DFT results

CoPt₃GeSi₃ (space group Pm) / PET-OMat-S (machine-learned potential) / E_f: -0.6 eV per atom